1. VN (vanadium mononitride) (#187), vacancy-assisted Os migration, on N's site, paired with a vacancy of N: PBEsol on r2SCAN geometries (remark: not checked against measurements; activation energies built on it missed their lab check) barrier to migration parallel to the (001) plane 3.84 eV, upper bound on the 3D migration barrier 4.02 eV, peak energy of the highest impurity–vacancy exchange step, measured from the most strongly bound impurity–vacancy pair 3.84 eV
2. IrAl (Pm-3m), Mo migration by the vacancy mechanism, on Ir's site, paired with a vacancy of Ir: optB86b-vdW on r2SCAN geometries (remark: not checked against measurements; a structure wasn't relaxed in its final electronic state; an upper bound; activation energies built on it missed their lab check) E_m (3D) 4.57 eV, peak energy of the highest impurity–vacancy exchange step, measured from the most strongly bound impurity–vacancy pair 4.55 eV
3. ZrSi2 (zirconium disilicide) (#63), vacancy-assisted Au migration, on Zr's site, paired with a vacancy of Zr, axes c < a < b: PBEsol on r2SCAN geometries (remark: not checked against measurements; activation energies built on it missed their lab check) diffusion barrier along [100] 3.73 eV, peak energy of the highest impurity–vacancy exchange step, measured from the most strongly bound impurity–vacancy pair 3.73 eV
4. zinc-blende boron nitride, migration of the Fe_B–V_B pair, path: the lowest for long-range travel, charge -3: HSE06 (remark: not checked against measurements) barrier height for migration 4.56 eV, ΔV_m (> 0 if the migration barrier rises under compression) 1.7 Å³, minimum ∂E_m/∂ε_biax over orientations, (001) plane, tensile strain positive -192 meV/%, dE_m/dε for in-plane biaxial strain, (001) plane (ε > 0 in tension, max. over orientations) 153 meV/%, smallest signed change in migration barrier per unit tensile strain over all orientations, uniaxial stress along [110] -204 meV/%, largest (most positive) strain coefficient of the migration energy among orientations, under uniaxial tension along [110] 102 meV/%
5. diffusion of the interstitial C along the coincidence interface of Al3Sc(111) with Ti(0001), matched at 1:4 surface cells, rotated by 0°, Ti strained by -1.6% and -1.6%: PBEsol (remark: the same calculation in r2SCAN missed its lab check; an idealized interface; the defect probably lies lower away from the interface) migration energy barrier in the [10-1] direction 1.13 eV, migration energy barrier in the [-12-1] direction 1.13 eV, lowest-direction migration energy relative to bulk -0.77 eV, migration barrier in the easiest direction minus the bulk's, plus the segregation energy -2.18 eV
6. Si2N2O (Cmc21), C migration by the interstitial mechanism, path: the lowest for long-range travel along one line, charge -2: PBEsol (remark: not checked against measurements) barrier height for migration 2.16 eV
7. RhAl (rhodium aluminide) (#221), vacancy-assisted Ge migration, on Rh's site, paired with a vacancy of Rh: r2SCAN (remark: not checked against measurements; an upper bound; activation energies built on it missed their lab check) E_m (3D) 3.43 eV, peak energy of the highest impurity–vacancy exchange step, measured from the most strongly bound impurity–vacancy pair 1.02 eV
8. NbSi2 (niobium disilicide) (#180), diffusion of interstitial Cr: r2SCAN (remark: not checked against measurements) diffusion barrier along [001] 1.77 eV, E_m (3D) 1.81 eV, solution energy at the highest saddle point, relative to bulk Cr 4.73 eV
9. Nb2N (diniobium nitride) (#162), vacancy-assisted Ir migration, on Nb's site, paired with a vacancy of Nb: optB86b-vdW on r2SCAN geometries (remark: not checked against measurements; activation energies built on it missed their lab check) barrier to migration parallel to the (001) plane 2.90 eV, upper bound on the 3D migration barrier 3.02 eV, peak energy of the highest impurity–vacancy exchange step, measured from the most strongly bound impurity–vacancy pair 2.16 eV
10. diffusion of the pair of substitutional Mn and a vacancy on Si sites in bulk C54 TiSi2: PBEsol (remark: not checked against measurements) migration energy (E_m) 0.74 eV
11. diffusion of the interstitial N along the coincidence interface of NiAl(110) with Ta-terminated WC-type TaN(0001), matched at 13:20 surface cells, rotated by 16.1°, TaN strained by 1.5% and -0.6%: PBEsol (remark: the same calculation in r2SCAN missed its lab check; an idealized interface) migration energy barrier in the [001] direction 1.91 eV, migration energy barrier in the [1-10] direction 1.91 eV, lowest-direction migration energy relative to bulk 1.40 eV, migration barrier in the easiest direction minus the bulk's, plus the segregation energy -1.39 eV
12. Ti3SiC2 (titanium silicocarbide) (#194), vacancy-assisted Ir migration, on Si's site, paired with a vacancy of Si: r2SCAN (remark: not checked against measurements; activation energies built on it missed their lab check) barrier to migration parallel to the (001) plane 0.70 eV, peak energy of the highest impurity–vacancy exchange step, measured from the most strongly bound impurity–vacancy pair 0.52 eV